When TaNbCo3Ni (space group R3m) is calculated with PBEsol (remark: without LO-TO splitting), the highest zone-center phonon frequency is 387 cm⁻¹.
We ran PBEsol on Ga3Al2P3Sb2 (space group R3m, No. 160) (lattice parameters set to Ga3Al2P3As2 values) and found that its theoretical band gap is 0.00 eV.